First-principles data

A Zn atom (neighbours O at 1.87, 1.98, 2.02 and 2.43 Å; H at 1.70 Å; nearest metal Zn at 2.80 Å; 1.7 Å from the defect) at an O vacancy holding one H (charge 0; as H on metal; the missing O was bonded to 2 In, 1 Ga and 1 Zn; nearest metals In at 1.6 Å, Ga at 2.3 Å, Zn at 2.3 Å, In at 2.4 Å and Ga at 3.4 Å) in a-InGaZnO4 obtained at a quenching rate of 3 K ps⁻¹ was studied in LAK on r2SCAN geometries (remark: a learned potential made the glass; it may ionize in a larger cell; this form is never the stable one in HSE06), where its s-channel spin population in the atom's projector augmented-wave sphere equals 0.005 electrons, its p-orbital spin population in the atom's PAW sphere equals 0.009 electrons and its net spin of d character in the atom's projector augmented-wave sphere equals 0.005 electrons.